Calculated properties

crystal; symmetry; system; method; remark; result
the reaction SiClF2* → SiF2* + Cl* on Si-terminated ZrSi2(021) (axes c < a < b); -; -; optB88-vdW//rev-vdW-DF2; not checked against measurements; reaction energy (each species adsorbed separately) -0.48 eV
In/wurtzite ZnO(10-10) (single adatom, bare surface); -; -; rev-vdW-DF2; the same calculation in r2SCAN+rVV10 missed its lab check on barriers; "hopping diffusion barrier in the easiest direction 0.295 eV; hopping diffusion barrier in the second easiest direction 1.134 eV"
magnesium segregated at the Mo(110)∥Ti(0001) coincidence interface; -; solute coverage 1 atom per 1.05 nm², 15:14 coincidence cell, 0.4° rotation, Ti strained 1.4% and -0.6%; RPBE; "the same calculation in r2SCAN missed its lab check; an idealized interface, with no sites tried inside the Ti; the partner has distorted; a lower, rearranged form isn't counted; the host has moments that may be an artifact"; Rice-Wang change in the work of separation per solute atom (negative if embrittling) (solute on the Ti fracture surface) -1.14 eV
amorphous HfO2 (6.7 OH per nm²) after substitution of Cl for OH at 6.7 per nm²; -; recoil ejection of HfCl from the surface, HfCl with its bridging ligands kicked collectively along the outward normal, 3 Hf–O + 3 Hf–Cl + 1 Cl–Hf bonds to the surface, Hf depth 3.66 Å below the top atom, cell area 1.19 nm², 0 K; r2SCAN+rVV10 on r2SCAN geometries; "not checked against measurements; a learned potential made the glass"; frozen-atom removal energy (to take neutral HfCl far away with every atom frozen) 19.53 eV
amorphous In-Zn oxide (In:Zn = 1:5); -; "Zn atom (bonded to 4 O; to 5 O without the defect; 2.17 Å from the defect) at an O vacancy (charge 0; the missing O was bonded to 1 In and 3 Zn; nearest metals In at 2.1 Å, Zn at 2.2 Å, Zn at 2.5 Å, Zn at 2.7 Å and Zn at 3.1 Å)"; DFT (r2SCAN); "not checked against measurements; a learned potential made the glass; it may ionize in a larger cell; with the core hole its sign may differ"; "initial-state Zn 1s binding-energy shift (relative to its element's mean in the defect-free film) 0.43 eV; initial-state Zn 1s binding-energy shift (relative to the same atom without the defect) 0.47 eV"
bare Ru(0001); -; C atom (bonded to 3 H and C, and to Ru of the surface) of intact adsorbed Mo(NtBu)2(NMe2)2, coverage 0.63 per nm²; r2SCAN ΔSCF on r2SCAN+rVV10 geometries; "not checked against measurements; partly dissociated, with a bond stretched by over 18%"; "core-level C 1s binding-energy shift (relative to C bonded to 3 H and C in gaseous Mo(NtBu)2(NMe2)2, after adding the adsorbate-free surface's work function) -0.51 eV; initial-state part of the C 1s shift (relative to C bonded to 3 H and C in gaseous Mo(NtBu)2(NMe2)2, after adding the adsorbate-free surface's work function) 1.98 eV; final-state (screening) part of the C 1s shift (relative to C bonded to 3 H and C in gaseous Mo(NtBu)2(NMe2)2, after adding the adsorbate-free surface's work function) -2.49 eV"
amorphous In-Ga-Zn oxide (In:Ga:Zn = 3:1:1); -; "Ga atom (neighbours O at 1.80, 1.80, 1.84 and 1.88 Å; nearest metal Ga at 2.92 Å; 2.58 Å from the defect) at interstitial H (charge +1; as a hydroxyl; nearest metals In at 2.5 Å, Ga at 2.6 Å, Zn at 2.6 Å, In at 2.6 Å and In at 2.7 Å)"; DFT (r2SCAN); "such values missed their lab check; a learned potential made the glass"; "quadrupole coupling C_Q of ⁷¹Ga -26.6 MHz; field-gradient asymmetry η 0.66"
non-crystalline In–Ga–Zn oxide with [In]:[Ga]:[Zn] = 1:4:1; -; O atom (of those within 4 Å) whose 1s level changes most at an O vacancy (charge +2); r2SCAN with a full core hole; "such values missed their lab check; a learned potential made the glass; most sites include a lasting rearrangement of the glass"; "centroid of the O K-edge absorption (over 528 to 548 eV, with 1 eV broadening, calibrated to ZnO's measured peak, mean over the 5 sites where it's bonded to 1 In and 2 Ga) 538.62 eV; centroid of the O K-edge absorption (over 528 to 548 eV, with 1 eV broadening, calibrated to ZnO's measured peak, mean over the 3 sites where it's bonded to 1 In, 1 Ga and 1 Zn) 538.48 eV; shift of the onset of the O K-edge absorption (relative to the same atom without the defect, mean over 34 sites) -0.17 eV; shift of the onset of the O K-edge absorption (relative to the same atom without the defect, lowest of 34 sites) -1.35 eV; shift of the onset of the O K-edge absorption (relative to the same atom without the defect, highest of 34 sites) 0.57 eV; scatter (1σ) of the shift of the onset of the O K-edge absorption (over 34 sites) 0.48 eV"
non-crystalline In–Ga–Zn oxide with [In]:[Ga]:[Zn] = 2:3:1; -; "O atom (of a hydroxyl; neighbours Zn at 2.05 Å (which has 4 O), In at 2.16 Å (4 O); H at 0.968 Å; 0.97 Å from the defect) at interstitial H (charge -1; as a hydroxyl; nearest metals Zn at 2.4 Å, Zn at 2.5 Å, In at 2.6 Å, Ga at 2.9 Å and Ga at 3.3 Å)"; LAK ΔSCF on r2SCAN geometries; "a learned potential made the glass; metals trap two of the electrons, and in HSE06 such forms are almost never as stable as charge +1; includes a lasting rearrangement of the glass; without the cell's charged background, about 0.2 eV higher per unit of positive charge"; core-level O 1s binding-energy shift (relative to its element's mean in the defect-free film) 0.57 eV
cation–anion codoped Pca2₁ HfO2 (Y on 3.12% of cation sites, H on 1.56% of anion sites); -; σ = 0, Hf31YO63H SQS (one configuration), homogeneous P reversal through P4_2/nmc; HSE06 on r2SCAN+rVV10 geometries; -; calculated band gap (at the transition state) 6.2 eV
amorphous Ga-Zn oxide (Ga:Zn = 2:1); -; "O atom (bonded to 3 Ga; 2.85 Å from the defect) at interstitial H (charge -1; as H on metal; nearest metals Zn at 1.6 Å, Ga at 1.9 Å, Ga at 2.9 Å, Ga at 2.9 Å and Ga at 3.0 Å)"; LAK on r2SCAN geometries; "such values missed their lab check; a learned potential made the glass; usually not the lowest form at this charge"; quadrupole coupling C_Q of ¹⁷O 4.88 MHz
(111) face of bare platinum; -; ordered monolayer of the thiol C11H25NS (R-SH → RS* + ½ H2, R = 11-aminoundecyl), surface density 3.75 molecules per nm², 1 in each cell; optB88-vdW on rev-vdW-DF2 geometries; "this kind of calculation missed its lab check; such changes were mostly too negative; noisy by about 0.05 eV"; change in work function on coating -1.86 eV
dihafnium silicide; I4/mcm, No. 140; antisite mixing between the sublattices, long-range order parameter S = 0.74, with 1 fully ordered and 0 fully disordered; DFT (PBEsol); -; "typical distance from Si to the nearest Si 2.55 Å; typical distance from Si to the nearest Hf 2.70 Å; typical distance from Hf to the nearest Hf 2.90 Å"
substitutional C on the Si site with added H near the SiO2/4H-SiC{0001} interface; -; 1.4 Å deep in 4H-SiC, interface 2, C-face (000-1) 4H-SiC/SiO2; HISS; "one site in one model; shallow levels aren't counted; includes a wider rearrangement of the stack; its depth differs with its charge"; "stable charge with the Fermi level at the VBM of 4H-SiC 3 e; stable charge with the Fermi level at the CBM of 4H-SiC -1 e"
C; Fd-3m; Se on C's site at the intrinsic stacking fault on (111), charge 0; r2SCAN (VASP); "not checked against measurements; a lower structure may be missing"; "segregation energy (on the site nearest the fault plane, negative if bound) -0.717 eV; change in the fault energy per 1% of sites (estimated for a dilute random solution) -34.1 mJ/m²"
a 2-atom Sn cluster on bare RuO2(110); -; lowest form found, unreacted with the surface; DFT (PBEsol); "the same calculation in r2SCAN+rVV10 missed its lab check; the program warned about an electronic state; the slab's magnetism may be an artefact"; binding energy per atom against free atoms (positive if bound) 4.08 eV
amorphous In-Ga oxide (In:Ga = 1:2); -; "Ga atom (bonded to 4 O; to 5 O without the defect; 2.52 Å from the defect) at an O vacancy holding one H (charge +1; as H on metal; the missing O was bonded to 1 In and 2 Ga; nearest metals Ga at 1.9 Å, In at 2.3 Å, Ga at 2.5 Å, Ga at 2.8 Å and Ga at 3.5 Å)"; LAK on r2SCAN geometries; "such values missed their lab check; a learned potential made the glass"; quadrupole coupling C_Q of ⁷¹Ga 31.6 MHz
Ir in place of one Nb atom 1.2 Å below the Si-terminated NbSi2(10-12) surface; -; -; r2SCAN+rVV10 on rescaled rev-vdW-DF2 geometries; the same calculation in rev-vdW-DF2 missed its lab check on pure metals; "substitution energy (Ir taken from solid Ir, Nb returned to solid Nb) 0.09 eV; segregation energy (from the like site 4.1 Å deep, negative if this site is favored) -0.99 eV"
MoH2Cl2 + BH3 → MoH3Cl + BH2Cl (gas-phase ligand exchange); -; -; ωB97X-D3(BJ); -; "reaction entropy at 298 K and 1 bar 6.0 J/(mol K); zero-point contribution to the reaction enthalpy -0.1 kJ/mol"
(110)-oriented aluminum with 2.2 × 10¹⁴ oxygen atoms/cm² added to its bare surface; -; recoil ejection of Al from the surface, outward normal recoil of Al (6 Al-Al, 2 Al-O surface bonds, depth 1.29 Å below the top atom), cell area 0.90 nm², 0 K; r2SCAN+rVV10 on r2SCAN geometries; the same calculation in r2SCAN missed its lab check on differences between elements' cohesive energies; frozen-atom removal energy (to take neutral Al far away with every atom frozen) 5.56 eV
adsorbate-free bixbyite In2O3(111); -; etch step Cl2(g) → Cl (on 1 In and 1 O) + Cl (on 2 In), with the surface's In-O parted (Cl2 breaking its Cl-Cl bond), computational cell spanning 1.78 nm² in the surface plane; HSE06-D3(BJ)//r2SCAN+rVV10; "not checked against measurements; a barrierless path may exist; a lower path may exist"; "activation barrier (from the adsorbed state) 0.26 eV; transition-state energy (relative to the separated reactants) -0.28 eV; reverse barrier 1.13 eV; overall barrier (largest rise from any state to a later one) 0.26 eV"
gas-phase ion-pair dissociation e⁻ + CrOCl4 → CrOCl3⁺ + Cl⁻ + e⁻; -; -; CCSD(T)//ωB97X-D3(BJ); "not checked against measurements; some of this molecule's thresholds have a large triples correction"; thermochemical threshold energy at 0 K 6.65 eV
Si(100)-(2×1):Cl with one Cl on each dimer atom; -; "etch step (*O)(*Si)(*SiCl)SiCl + Cl(g) → Si-Cl-Si, with the radical bridging the two atoms whose bond has parted (Cl• breaking the Si-Si dimer bond; O inserted in one of its back bonds), simulation cell with a 1.18 nm² cross-section parallel to the surface"; r2SCAN+rVV10; "not checked against measurements; the product isn't quite the equation's; without the halogen atom's spin-orbit coupling"; reaction energy (from the separated reactants to the product, at the best site found) -1.99 eV
gallium monophosphide; -; gallium on the phosphorus site, charge -1, spin 1/2, about Cs symmetry, nucleus: Ga with 1 Ga at 2.36 Å and 3 P at 2.36 to 2.40 Å, 2.36 Å from the atom with the most spin, mean of 2 alike; hybrid DFT (HSE06); -; "net spin on the atom (in its Voronoi cell) 0.033 electrons; net s spin on the atom (in its PAW sphere) 0.005 electrons; net p spin on the atom (in its PAW sphere) 0.019 electrons; net d spin on the atom (in its PAW sphere) 0.007 electrons"
Si diffusion along the Σ11 (113)[1-10] symmetric tilt grain boundary in fcc Rh; -; -; DFT (PBEsol); the same calculation in r2SCAN missed its lab check; segregation energy from its most stable site in bulk Rh (negative if bound) -0.31 eV
isolated Zn adatom on NH-terminated TiN(111) (1 ML NH on the sites of the next N layer); -; -; RPBE; "the same calculation in r2SCAN+rVV10 missed its lab check on metal adatoms; an idealized termination"; adsorption energy from the free atom (negative if bound) -0.019 eV
Ge(111), with one H on each top Ge atom; -; band of the symmetric Si-C stretch of CH3 bonded to Si (one mode per cell) at the reacting site after the step Ge-H* + SiMe3(NMe2) → Ge-SiMe3* + HNMe2, 1.2 nm² cell; r2SCAN+rVV10; "not checked against measurements; the product may have lower forms"; infrared intensity (per cell, field normal to the surface) 5.5 km/mol
gallium monoarsenide; -; arsenic monovacancy next to beryllium replacing gallium, charge +1, spin 1/2, about Cs symmetry, nucleus: Ga with 3 As at 2.40 to 2.41 Å, 4.22 Å from the atom with the most spin, mean of 2 alike; DD-PBE0 on HSE06 geometries; "this charge is never the stable one; the isotropic part lacks core polarization"; "isotropic ⁶⁹Ga hyperfine coupling a 21.5 MHz; axial ⁶⁹Ga hyperfine coupling b (A∥ = a + 2b) 16.0 MHz"
gas-phase protonolysis TS for RuF5 + HN(CH3)2 → Ru(N(CH3)2)F4 + HF; -; via the spin-doublet route; ωB97X-D3(BJ); spin-contaminated; "Ru-F distance (breaking bond) 2.14 Å; Ru-F Mayer bond order (breaking bond) 0.41; H-N distance (breaking bond) 1.46 Å; H-N Mayer bond order (breaking bond) 0.26; Ru-N distance (forming bond) 1.97 Å; Ru-N Mayer bond order (forming bond) 0.86"
single Zr adatom at a densely packed step edge of Ag(100); -; -; transition-state theory on r2SCAN+rVV10; "this method missed its lab check on barriers; the adatom is metastable, as it's lower once it enters or rearranges the surface; functionals disagree on its spin"; "rate per path of descending the step by a hop (25 °C) 3.4e-06 s⁻¹; rate per path of descending the step by a hop (100 °C) 0.015 s⁻¹; rate per path of descending the step by a hop (250 °C) 200 s⁻¹; rate per path of descending the step by a hop (400 °C) 40000 s⁻¹"
the second intermediate in the aqueous cleavage of the Si-H bond of SiH(SiH3)F-H (a cluster model of silicon) by OH⁻; -; "3 further explicit waters, etchant at 1 mol/L, associative path; at this point: with the bond broken and a new group on the center"; ωB97M-V/SMD//B3LYP-D4; -; "intrinsic atomic orbital charge on the central Si 1.27 e; intrinsic atomic orbital charge on the leaving H -0.49 e; Si-O Wiberg bond order (new bond) 0.87"
Al(Me-amd)(CH3)2(ads) → Al(CH3)2(ads) + Me-amd(ads) on Co(0001); -; Me-amd: N,N'-dimethylacetamidinate; harmonic transition-state theory on RPBE//rev-vdW-DF2; the reactant is unbound in this method, so this means little; "log10 of the forward rate constant in s⁻¹ (200 °C) 9.7; log10 of the forward rate constant in s⁻¹ (300 °C) 10.3; log10 of the forward rate constant in s⁻¹ (400 °C) 10.7"